intermediate of the gas-phase ligand exchange Hf(N(CH3)2)3Cp + AlH3 → HfH(N(CH3)2)2Cp + AlH2(N(CH3)2), spin multiplicity 1, containing both the breaking and the forming bonds by r2SCAN-D4//ωB97X-D3(BJ) (remark: not checked against measurements) → H − H(separated reactants) at 298 K -163.1 kJ/mol
the reactant complex of the gas-phase reaction Hf(MeCp)2(CH3)2 + Si(OH)(CH3)(OSiH3)2 → Hf(OSi(CH3)(OSiH3)2)(MeCp)2(CH3) + CH4, singlet; second reactant: a molecular model of a silanol beside a methyl; surface modeled: a low-k organosilicate by PBE0-D3(BJ)//ωB97X-D3(BJ) (remark: not checked against measurements) → H − H(separated reactants) at 298 K -29.1 kJ/mol
the product complex of the gas-phase ligand exchange WH3(O)F + SiH4 → WH4(O) + SiH3F, singlet by PBE0-D3(BJ)//ωB97X-D3(BJ) (ωB97X-V for some structures) (remark: not checked against measurements) → H − H(separated reactants) at 298 K -38.4 kJ/mol
the reactant complex of the gas-phase protolysis WCl5 + CH3C(O)OH → W(CH3C(O)O)Cl4 + HCl, doublet by r2SCAN-D4//ωB97X-D3(BJ) (remark: not checked against measurements; strong spin-orbit coupling is left out) → H − H(separated reactants) at 298 K -96.5 kJ/mol
the reactant complex of the gas-phase ligand exchange MoO2(acac)2 + SiH2I2 → MoO2(acac)I + SiH2IOC(CH3)(CHC(CH3)(O)), singlet; acac: acetylacetonate by PW6B95-D3(BJ)//ωB97X-D3(BJ) (remark: not checked against measurements) → H − H(separated reactants) at 298 K -31.8 kJ/mol
product complex for the gas-phase protonolysis reaction WOCl₃F + HCl → WOCl₄ + HF, total electron spin 0 by PBE0-D3(BJ)//ωB97X-D3(BJ) (remark: not checked against measurements) → H − H(separated reactants) at 298 K -7.5 kJ/mol
the product complex of the gas-phase protolysis Ni(EtCp)2 + HI → Ni(EtCp)I + EtCpH, triplet; EtCpH: 1-ethylcyclopentadiene by r2SCAN-D4//ωB97X-D3(BJ) (remark: not checked against measurements) → H − H(separated reactants) at 298 K -53.4 kJ/mol
intermediate along the IrCl₃ + SiH₂Cl₂ → Ir(SiHCl₂)Cl₂ + HCl silylation pathway in the gas phase, triplet, whose only reacting bonds are the old Ir-Cl and the new Ir-Si by r2SCAN-D4//ωB97X-D3(BJ) (remark: not checked against measurements; strong spin-orbit coupling is left out) → H − H(separated reactants) at 298 K -114.3 kJ/mol
the reactant complex of the gas-phase protolysis In(OH)2Cl + H2O → In(OH)3 + HCl, singlet by ωB97M-V//ωB97X-D3(BJ) (remark: not checked against measurements) → H − H(separated reactants) at 298 K -74.4 kJ/mol
product complex of the gas-phase protolysis Ti(N(CH3)2)3Cp + N2H4 → Ti(N(CH3)2)2(NH2NH)Cp + HN(CH3)2, total electron spin 0 by PW6B95-D3(BJ)//ωB97X-D3(BJ) (remark: not checked against measurements) → H − H(separated reactants) at 298 K -48.1 kJ/mol
product complex of the gas-phase reaction Ru(cyclo[CHCHCHCHN])(EtCp) + Si(NH2)4 → Ru(cyclo[CHCHCHCHN])(NHSi(NH2)3) + EtCpH, singlet; second reactant: a molecular model of an amino group; surface modeled: silicon nitride; EtCpH: 1-ethylcyclopentadiene by ωB97M-V//ωB97X-D3(BJ) (remark: not checked against measurements) → H − H(separated reactants) at 298 K 153.9 kJ/mol
reactant complex of the gas-phase protolysis TaH3Cp2 + HCOOH → TaH2(HCOO)Cp2 + H2, total electron spin 0 by r2SCAN-D4//ωB97X-D3(BJ) (remark: not checked against measurements) → H − H(separated reactants) at 298 K -40.0 kJ/mol
product complex of the gas-phase ligand exchange Ni(dmap)2 + Si2H6 → NiH(dmap) + CH3N(CH3)CH2CH(CH3)OSiH2SiH3, singlet; dmap: 1-dimethylamino-2-propoxide by r2SCAN-D4//ωB97X-D3(BJ) (remark: not checked against measurements) → H − H(separated reactants) at 298 K -16.2 kJ/mol
pre-reactive complex for gas-phase ligand exchange between Ta(CH₃)₃Cl₂ and SiCl(CH₃)₃ to form Ta(CH₃)₂Cl₃ and Si(CH₃)₄, total electron spin 0 by PW6B95-D3(BJ)//ωB97X-D3(BJ) (remark: not checked against measurements) → H − H(separated reactants) at 298 K -16.4 kJ/mol
an intermediate of the gas-phase ligand exchange ScCl3 + In(CH3)3 → Sc(CH3)Cl2 + In(CH3)2Cl, singlet, with both the old and the new bonds by PBE0-D3(BJ)//ωB97X-D3(BJ) (remark: not checked against measurements) → H − H(separated reactants) at 298 K -131.0 kJ/mol
the product complex of the gas-phase ligand exchange In(CH3)3 + SnCl4 → In(CH3)2Cl + Sn(CH3)Cl3, singlet by PW6B95-D3(BJ)//ωB97X-D3(BJ) (remark: not checked against measurements) → H − H(separated reactants) at 298 K -145.7 kJ/mol
reactant complex of the gas-phase ligand exchange Ti(N(CH3)2)4 + AlI3 → Ti(N(CH3)2)3I + Al(N(CH3)2)I2, total electron spin 0 by PW6B95-D3(BJ)//ωB97X-D3(BJ) (remark: not checked against measurements) → H − H(separated reactants) at 298 K -184.7 kJ/mol
intermediate of the gas-phase ligand exchange Ta((CH3)3CN)(N(CH3)2)3 + SiH2Cl2 → Ta((CH3)3CN)(N(CH3)2)2Cl + SiH2ClN(CH3)2, spin multiplicity 1, containing both the breaking and the forming bonds by r2SCAN-D4//ωB97X-D3(BJ) (remark: not checked against measurements) → H − H(separated reactants) at 298 K -36.0 kJ/mol
pre-reaction complex of the gas-phase insertion SnCl₂ + GeH₂ → Sn(GeH₂Cl)Cl, total electron spin 0 by r2SCAN-D4//ωB97X-D3(BJ) (remark: not checked against measurements) → H − H(separated reactants) at 298 K -133.8 kJ/mol
reactant complex of the gas-phase ligand exchange Nb((CH3)3CN)(N(CH3)2)3 + BCl3 → Nb((CH3)3CN)(N(CH3)2)2Cl + BCl2N(CH3)2, total electron spin 0 by PBE0-D3(BJ)//ωB97X-D3(BJ) (remark: not checked against measurements) → H − H(separated reactants) at 298 K -169.2 kJ/mol
pre-reactive complex for the protonolysis reaction ScCl₂I + HI → ScClI₂ + HCl in the gas phase, total electron spin 0 by ωB97M-V//ωB97X-D3(BJ) (remark: not checked against measurements) → H − H(separated reactants) at 298 K -54.6 kJ/mol
an intermediate of the gas-phase ligand exchange ReF6 + AlH3 → ReHF5 + AlH2F, doublet, with both the old and the new bonds by PBE0-D3(BJ)//ωB97X-D3(BJ) (remark: not checked against measurements; strong spin-orbit coupling is left out) → H − H(separated reactants) at 298 K -115.4 kJ/mol
reactant complex of the gas-phase reaction Ru(acac)2(CO) + cyclo[NHSiH2NHSiH2] → RuH(cyclo[NSiH2NHSiH2])(acac)2(CO), singlet; second reactant: a molecular model of a silazane ring of two Si; surface modeled: silicon nitride; acac: acetylacetonate by r2SCAN-D4//ωB97X-D3(BJ) (remark: not checked against measurements; a structure keeps a stray imaginary mode) → H − H(separated reactants) at 298 K -113.0 kJ/mol
product complex of the gas-phase ligand exchange Al(CH3CH(CH3)O)(CH3)2 + SiCl(CH3)3 → Al(CH3)2Cl + Si(CH3)3(OCH(CH3)2), total electron spin 0 by r2SCAN-D4//ωB97X-D3(BJ) (remark: not checked against measurements) → H − H(separated reactants) at 298 K -112.2 kJ/mol
pre-reactive complex for the protonolysis reaction ZrCl₄ + CH₃CH₂OH → Zr(CH₃CH₂O)Cl₃ + HCl in the gas phase, total electron spin 0 by ωB97M-V//ωB97X-D3(BJ) (remark: not checked against measurements) → H − H(separated reactants) at 298 K -83.8 kJ/mol
reactant complex of the gas-phase oxidative addition TaHCp2 + Cl2 → TaHCp2Cl2, triplet multiplicity by PBE0-D3(BJ)//ωB97X-D3(BJ) (remark: not checked against measurements; strong spin-orbit coupling is left out) → H − H(separated reactants) at 298 K -8.8 kJ/mol
the reactant complex of the gas-phase protolysis MoO2(CH3O)Br + CH3OH → MoO2(CH3O)2 + HBr, singlet by PBE0-D3(BJ)//ωB97X-D3(BJ) (remark: not checked against measurements) → H − H(separated reactants) at 298 K -41.1 kJ/mol
product complex in the RhF₅ + SiCl₃F abstraction channel of the gas-phase RhF₆ + SiCl₃ reaction, triplet multiplicity by PW6B95-D3(BJ)//ωB97X-D3(BJ) (remark: not checked against measurements) → H − H(separated reactants) at 298 K -520.5 kJ/mol
post-reaction complex of the ligand exchange RuOF₄ + AlH(CH₃)₂ → RuH(O)F₃ + Al(CH₃)₂F in the gas phase, total electron spin 0 by PW6B95-D3(BJ)//ωB97X-D3(BJ) (remark: not checked against measurements) → H − H(separated reactants) at 298 K -343.4 kJ/mol
post-reaction complex of the gas-phase ligand exchange ScBr₃ + Al(N(CH₃)₂)3 → Sc(N(CH₃)₂)Br₂ + Al(N(CH₃)₂)2Br, total electron spin 0 by PBE0-D3(BJ)//ωB97X-D3(BJ) (remark: not checked against measurements) → H − H(separated reactants) at 298 K -258.5 kJ/mol
the reactant complex of the gas-phase ligand exchange TaH(CH3)3Cl + BH3 → TaH2(CH3)3 + BH2Cl, singlet by PW6B95-D3(BJ)//ωB97X-D3(BJ) (remark: not checked against measurements) → H − H(separated reactants) at 298 K -195.6 kJ/mol
the reactant complex of the gas-phase protolysis MoI4 + CH3CH(CH3)OH → Mo(CH3CH(CH3)O)I3 + HI, triplet by ωB97M-V//ωB97X-D3(BJ) (remark: not checked against measurements) → H − H(separated reactants) at 298 K -71.3 kJ/mol